optB86b-vdW on r²SCAN geometries run on Ti₂CN in I4₁/amd, Ga at the C position (Ga_C), ordered alloy (remark: not checked against measurements) finished: solution energy of Ga relative to bulk Ga and diamond = 4.83 eV
DD-PBE0 on r²SCAN geometries run on a-SiO₂ (low density) containing one interstitial La atom, charge state q = +1, electron chemical potential at midgap, average over the cells' most stable sites (remark: not checked against measurements; the glass is a bond-switching model) finished: solution energy relative to an isolated La atom = -5.58 eV
RPBE on r²SCAN geometries run on MoSi2 in I4/mmm, K on Mo's site (remark: not checked against measurements; may not be converged with the cell's size) finished: dissolution energy of K with elemental bulk K and Mo as reference states = 8.60 eV
PBEsol on r²SCAN geometries run on ScAl in Pm3̄m, Ta at the Al position (Ta_Al), chemical potentials bounded by the elemental phases or spontaneous vacancy formation, competing compounds not considered (remark: not checked against measurements) finished: solution energy of Ta under Sc-rich conditions, relative to bulk Ta = -0.25 eV, solution energy of Ta under Al-rich conditions, relative to bulk Ta = 0.69 eV
PBE0-D3(BJ) on r²SCAN+rVV10 geometries run on bond-switch-generated a-SiO₂ of normal density, one HF molecule, min.-energy site, 1 cell, d(center–nearest atom) = 2.64 Å in pristine glass, min. contact d(H···O) = 1.75 Å (remark: not checked against measurements; the glass is a bond-switching model) finished: E_sol (vs. free gas, < 0 if bound) = -0.39 eV
r²SCAN on r²SCAN+rVV10 geometries run on amorphous phase of HfAl₂O₅, one triplet O2 molecule, min.-energy site, 1 cell, d(center–nearest atom) = 0.89 Å in pristine glass, min. contact d(O···Hf) = 2.43 Å (remark: not checked against measurements; a learned potential made the glass; bonds of the glass change; the search can miss sites where the gas takes an electron or reacts) finished: E_sol (vs. free gas, < 0 if bound) = 0.99 eV
r2SCAN run on NbSi2 in P6222, Bi on Nb's site, rich limits set by the pure elements or spontaneous vacancies, ignoring other compounds (remark: not checked against measurements) finished: solution energy of Bi under Nb-rich conditions, relative to bulk Bi = 6.85 eV, solution energy of Bi under Si-rich conditions, relative to bulk Bi = 5.25 eV
RPBE on r²SCAN geometries run on Nb₂N in P3̄1m, vanadium at the Nb position (remark: not checked against measurements) finished: dissolution energy of V with elemental bulk V and Nb as reference states = 0.28 eV
optB86b-vdW on r²SCAN geometries run on ZrC in Fm3̄m, Ge at the Zr position (Ge_Zr), chemical potentials bounded by the elemental phases or spontaneous vacancy formation, competing compounds not considered (remark: not checked against measurements) finished: solution energy of Ge under Zr-rich conditions, relative to bulk Ge = 5.79 eV, solution energy of Ge under C-rich conditions, relative to bulk Ge = 4.60 eV
PBEsol on r²SCAN geometries run on IrO₂ in P4₂/mnm, Au at the Ir position (Au_Ir), chemical potentials bounded by the elemental phases or spontaneous vacancy formation, competing compounds not considered (remark: not checked against measurements) finished: solution energy of Au under Ir-rich conditions, relative to bulk Au = 3.32 eV, solution energy of Au under O-rich conditions, relative to bulk Au = 0.66 eV
r2SCAN run on Ta in P4₂/mnm, Rh substitutional (Rh_Ta), lowest-energy inequivalent site (remark: not checked against measurements) finished: E_sol(Rh) vs. bulk Rh = -1.41 eV
optB86b-vdW on r²SCAN geometries run on RhSi in Pnma, Sn on Si's site (remark: not checked against measurements) finished: dissolution energy of Sn with elemental bulk Sn and Si as reference states = 1.37 eV